DFT results

Formula; Symmetry; Case; Method; Remark; Calculated energy gap [eV]; observed
Hf3PtSe8; P1, no. 1; -3% biaxial (001) strain at constant perpendicular cell length; M06-SX; -; 1.02; -
CsPH; P1; -; PBEsol; -; 1.90; -
CdTiN2; I4_1/amd, no. 141; -; r2SCAN; doubtful: the gap is so narrow that the bands may be crossed or inverted; 0.08; -
lanthanum yttrium oxide (LaYO3); R-3, no. 148; under 9 GPa pressure; DD-r2SCANH; -; 6.36; -
K4Ta3NbO12; Im-3m, no. 229; +1% isotropic strain within the (111) plane; HSE12; -; 3.66; -
Ca2Ag2CuNi7; Pm, no. 6; -; HSE06; -; 0.00; -
KAlSTe; I212121; on the lattice of AgAlSTe; HSE06; -; 3.29; -
Cd2Al2Se3Te2; P-3m1; -3% biaxial strain in the (0001) plane; r2SCAN0; -; 2.58; -
HfTi3Se8; C2/m; at 1 GPa; revTPSS; -; 0.00; -
PbGe14Si; P3m1, no. 156; under 3 GPa pressure; r2SCAN+rVV10; -; 0.00; -
Zn7HgSe7Te; P3m1, no. 156; at the lattice parameters of Cd7HgSe7Te; PBEsol; -; 0.00; -
ZnGeSe; P3m1, no. 156; -; r2SCAN+rVV10; -; 0.00; -
Sc4Sn3Ge; Pmm2, no. 25; uniaxial strain ε = -3% along [001]; rev-vdW-DF2; -; 0.00; -
MgGa2HfO6; R3, no. 146; -; BLYP; -; 3.66; -
Al5H9; I4mm, no. 107; -; HSE06+D3(BJ); -; 2.88; -
Y5ScNi2Zn4; C2/m, no. 12; -; r2SCAN; -; 0.00; -
manganese diboride (MnB2); P6/mmm, no. 191; at the lattice parameters of NbB2; r2SCAN+SOC; -; 0.00; unstrained MnB2 (P6/mmm): band gap = 0 eV (a metal, no gap)
Ir3Au; R-3m; -; OFR2; -; 0.00; -
Pb3Nb2O8; R-3m, no. 166; -; HSE06; -; 4.14; Pb3Nb2O8 (phase not stated): band gap = 2.72 eV
TiVSn2S8; P-3m1; -1.2% biaxial strain in the (0001) plane; PBEsol+DMFT; -; 0.00; -
antimony triiodide (SbI3); P-31m, no. 162; -; HSE06; -; 2.30; SbI3 (R-3): band gap = 2.2 eV
MgIn2SiN4; I-42m; -; HSE12; -; 2.88; -
K3AlF6; Fm-3m; -; HSEsol; -; 8.45; -
MgScZn; P4/nmm; -; PBEsol; -; 0.00; -
MgHgSe2; P-6m2, no. 187; -; WC; -; 0.00; -
In3Ga3PAs5; R3, no. 146; uniaxial strain ε = -0.5% along [0001]; r2SCAN0; -; 1.43; -
MgSnF6; Fm-3m; -; HSEsol; -; 7.37; -
MgPb3Se3Te; Pmm2, no. 25; -; HSE06; -; 0.62; -
As2Te5; C2/m, no. 12; -1% isotropic strain within the (100) plane; vdW-DF2; -; 0.00; -
NaICl2; P6_3/mmc, no. 194; -; HSE06; -; 2.66; -
NbMo5; P-3m1; -; HSE12s; -; 0.00; -
Zn6S3Se2Te; R3m, no. 160; -; HSE06; -; 1.27; -